Simulation summary

Calculations on NaSm3Ti2Sb2O14 [C2/m] with DFT-r2SCAN yield a dNN(Ti–O) of 1.94 angstrom, a dNN(Sb–O) of 1.96 angstrom, a dNN(Sm–O) of 2.22 angstrom and a dNN(Na–O) of 2.25 angstrom.

With DFT-r2SCAN, we obtain for TiSnSe [P4/nmm] a dNN(Ti–Se) of 2.69 angstrom and a nearest-neighbour Sn–Sn distance of 2.76 angstrom.

With DFT-r2SCAN, we obtain for trigonal AlMoSbO6 [P-31c] a dNN(Al–O) of 1.90 angstrom, a dNN(Sb–O) of 1.99 angstrom and a dNN(Mo–O) of 2.05 angstrom.

With DFT-r2SCAN, we obtain for monoclinic Cs2(PF6)F2 [C2/m] a dNN(P–F) of 1.60 angstrom, a nearest-neighbour F–F distance of 1.97 angstrom and a dNN(Cs–F) of 2.92 angstrom.

With DFT-r2SCAN, we obtain for monoclinic Ag7Ga3 [C2/m] a dNN(Ag–Ga) of 2.79 angstrom.

Calculations on hexagonal YScCS [P6_3mc] with DFT-r2SCAN yield a dNN(Sc–C) of 2.40 angstrom, a dNN(Y–C) of 2.47 angstrom and a dNN(Sc–S) of 2.69 angstrom.

With DFT-r2SCAN, we obtain for tetragonal La2Cu2AsO2Se [P4mm] a dNN(La–O) of 2.36 angstrom, a dNN(Cu–As) of 2.43 angstrom and a dNN(Cu–Se) of 2.56 angstrom.

Calculations on rhombohedral Ta6Al7 [R-3m] with DFT-r2SCAN yield a nearest-neighbour Al–Al distance of 2.53 angstrom, a nearest-neighbour Ta–Ta distance of 2.55 angstrom and a dNN(Ta–Al) of 2.81 angstrom.

Calculations on tetragonal ordered IrIn0.2Al0.8 [P4/mmm] with DFT-r2SCAN yield a dNN(Ir–Al) of 2.54 angstrom and a dNN(Ir–In) of 2.87 angstrom.

Calculations on rhombohedral Sr3Ag7Ga2 [R-3m] with DFT-r2SCAN yield a dNN(Ag–Ga) of 2.70 angstrom, a nearest-neighbour Ag–Ag distance of 2.91 angstrom, a dNN(Sr–Ga) of 3.38 angstrom and a dNN(Sr–Ag) of 3.40 angstrom.

Calculations on tetragonal CaIrPtAl2 [P4/nmm] with DFT-r2SCAN yield a dNN(Ir–Al) of 2.45 angstrom, a dNN(Pt–Al) of 2.51 angstrom and a dNN(Ca–Ir) of 3.16 angstrom.

With DFT-r2SCAN, we obtain for cubic La6Sb4O12Se3 [Fd-3m] a dNN(Sb–O) of 2.02 angstrom, a dNN(La–O) of 2.40 angstrom, a dNN(La–Se) of 3.09 angstrom and a dNN(Sb–Se) of 3.41 angstrom.

Calculations on tetragonal Co8Au [I4/mmm] with DFT-r2SCAN yield a nearest-neighbour Co–Co distance of 2.38 angstrom and a dNN(Co–Au) of 2.61 angstrom.

Calculations on hexagonal ordered Y2CTe0.5S0.5 [P-6m2] with DFT-r2SCAN yield a dNN(Y–C) of 2.54 angstrom, a dNN(Y–S) of 2.87 angstrom and a dNN(Y–Te) of 3.11 angstrom.

With DFT-r2SCAN, we obtain for rhombohedral YPuAs2 [R-3m] a dNN(Y–As) of 2.93 angstrom and a dNN(Pu–As) of 2.96 angstrom.

With DFT-r2SCAN, we obtain for rhombohedral ordered Sr2Ge0.5Si0.5 [R-3m] a dNN(Sr–Si) of 3.30 angstrom and a dNN(Sr–Ge) of 3.31 angstrom.

With DFT-r2SCAN, we obtain for FeRh6Al [C2/m] a dNN(Fe–Rh) of 2.66 angstrom, a dNN(Rh–Al) of 2.66 angstrom and a nearest-neighbour Rh–Rh distance of 2.66 angstrom.

With DFT-r2SCAN, we obtain for Fe2Ni [C2/m] a dNN(Fe–Ni) of 2.44 angstrom and a nearest-neighbour Fe–Fe distance of 2.45 angstrom.

Calculations on Sr2Sn2N [P21/m] with r²SCAN+rVV10 yield a dNN(Sn–N) of 2.10 angstrom, a dNN(Sr–N) of 2.45 angstrom and a nearest-neighbour Sn–Sn distance of 2.80 angstrom.

With DFT-r2SCAN, we obtain for hexagonal MoNi3Pd3 [P6_3/m] a nearest-neighbour Ni–Ni distance of 2.54 angstrom, a dNN(Ni–Pd) of 2.55 angstrom and a dNN(Mo–Pd) of 2.57 angstrom.

Calculations on rhombohedral Ba4AuSb2 [R-3m] with r²SCAN+rVV10 yield a dNN(Ba–Au) of 3.46 angstrom and a dNN(Ba–Sb) of 3.49 angstrom.

With DFT-r2SCAN, we obtain for Rb2Mg3CdF12 [R-3m] a dNN(Mg–F) of 1.94 angstrom, a dNN(Cd–F) of 2.08 angstrom and a dNN(Rb–F) of 3.03 angstrom.

Calculations on Na3Sr3Sb2P [P-62m] with r²SCAN+rVV10 yield a dNN(Na–P) of 3.01 angstrom, a dNN(Na–Sb) of 3.17 angstrom and a dNN(Sr–P) of 3.19 angstrom.

With DFT-r2SCAN, we obtain for TlCu6O8I [Fm-3m] a dNN(Cu–O) of 1.92 angstrom, a dNN(Tl–O) of 2.32 angstrom and a dNN(Cu–I) of 3.26 angstrom.

With DFT-r2SCAN, we obtain for trigonal PdCuGa [P3m1] a dNN(Cu–Ga) of 2.41 angstrom and a dNN(Pd–Ga) of 2.64 angstrom.

Calculations on monoclinic Rb5UO5 [C2/m] with r²SCAN+U yield a dNN(U–O) of 2.03 angstrom and a dNN(Rb–O) of 2.79 angstrom.

Calculations on tetragonal ScPtAu2 [I4/mmm] with DFT-r2SCAN yield a nearest-neighbour Au–Au distance of 2.81 angstrom and a dNN(Sc–Pt) of 2.81 angstrom.

Calculations on hexagonal ordered Rb0.5K0.5Te [P-62m] with r²SCAN+rVV10 yield a nearest-neighbour Te–Te distance of 2.79 angstrom, a dNN(K–Te) of 3.57 angstrom and a dNN(Rb–Te) of 3.65 angstrom.

With DFT-r2SCAN, we obtain for tetragonal Ba2Pd4AgSb3 [P-4m2] a dNN(Pd–Sb) of 2.68 angstrom, a dNN(Pd–Ag) of 2.72 angstrom and a dNN(Ba–Ag) of 3.56 angstrom.

With DFT-r2SCAN, we obtain for cubic ZnInGa [F-43m] a dNN(Zn–Ga) of 2.72 angstrom and a dNN(Zn–In) of 2.72 angstrom.

Calculations on cubic K2AgRhF6 [Fm-3m] with DFT-r2SCAN yield a dNN(Rh–F) of 1.99 angstrom, a dNN(Ag–F) of 2.31 angstrom and a dNN(K–F) of 3.04 angstrom.

Calculations on trigonal Lu3SCl7 [P3m1] with r²SCAN+rVV10 yield a dNN(Lu–S) of 2.56 angstrom and a dNN(Lu–Cl) of 2.59 angstrom.